First-principles data

NaCa2AgAs2 (Pmc21) | hybrid DFT (HSE06) | formation enthalpy: -0.90 eV per atom
NaGa$_{5}$Ge (#129) | r2SCAN+rVV10 | mass density: 5.53 g cm⁻³ | energy relative to competing phases: 167 meV atom⁻¹ | E$_{coh}$: 2.87 eV per atom | Fermi-level density of states: 0.37 per eV per atom
Lu3Ta2N5 (R-3m) | DFT (r2SCAN) | atomic volume: 11.8 Å³/atom
LiLaHoAl (#216) | DFT (r2SCAN) | atomic volume: 26.2 Å³/atom
K$_{6}$HCl$_{3}$ (#160) | DFT (r2SCAN) | photon-energy span of the optically clear window above the lowest-lying plasmon mode: 3.18 eV | bandwidth of hyperbolic dispersion: 0.43 eV | C* (CIE L*C*h): 82 | CIE L*: 51 | a* (+ red, − green): 21 | CIELAB b*: 79
La$_{2}$FeRhO$_{6}$ (#148) | r2SCAN+U | atomic volume: 12.3 Å³/atom
Li$_{4}$(O$_{2}$)F$_{3}$ (#166) | DFT (PBEsol) | formation enthalpy: -2.29 eV per atom
V$_{4}$AlGeC$_{2}$ (#51) | DFT (r2SCAN) | net magnetic moment μ: 0.00 μ_B/atom
CaMg$_{2}$Pt (#62), wavelength: 350, thickness: 10 | PBEsol, from the optical spectrum | Drude plasma frequency: 3.78 eV
SrNiZnSi2 (I-4m2) | DFT (PBEsol) | net magnetic moment μ: 0.00 μ_B/atom
CsLi$_{2}$BrCl$_{2}$ (#71) | r2SCAN+rVV10 | net magnetic moment μ: 0.00 μ_B/atom
Ti6Ru5Cu4 (I4/mmm) | DFT (r2SCAN) | net magnetic moment μ: 0.00 μ_B/atom
MgPd4PtSe (P4/mmm), wavelength: 633, thickness: 10 | DFT (PBEsol) | CIELAB b*: 6 | C* (CIE L*C*h): 6 | solar absorptance of a flat surface: 36 % | light transmittance τ$_{v}$ of a layer of thickness 10 nm under daylight illumination: 24 % | bandwidth of hyperbolic dispersion: 0.00 eV | variation of reflectance R with polarisation at 633 nm: 3 points
KCd4P3 (R-3m) | r2SCAN, harmonic | min. optical phonon freq. at Γ (DFT-r2SCAN, neg. if imag.): 42 cm⁻¹ | highest Γ-point phonon frequency without LO-TO splitting (r2SCAN): 270 cm⁻¹ | lowest r2SCAN vibrational frequency among modes that double the unit cell (negative for an imaginary mode): 2 cm⁻¹ | largest-magnitude imaginary frequency in the r2SCAN phonon spectrum (shown as negative, 0 if none): -22 cm⁻¹ | maximum phonon frequency (r2SCAN): 304 cm⁻¹
rock-salt barium selenide | hybrid DFT (HSE06) | computed smallest valence-to-conduction band separation at the same k-point: 3.04 eV [observed: smallest direct gap 3.66 eV (NaCl type, single crystal, 2 K, direct gap at X point)]
BaIr$_{2}$As$_{2}$ (#139) | r2SCAN+rVV10 | atomic volume: 21.2 Å³/atom